Calculated properties

At the DFT (r2SCAN) level, Co<sub>7</sub>Ga<sub>6</sub>Ge<sub>2</sub> [R-3m] shows a rigidity modulus of 80 GPa and an E of 207 GPa.
At the r2SCAN+rVV10 level, LiAlCl<sub>4</sub> (lithium tetrachloroaluminate) [P2<sub>1</sub>/c] shows a rigidity modulus of 9.1 GPa and an E of 22.6 GPa.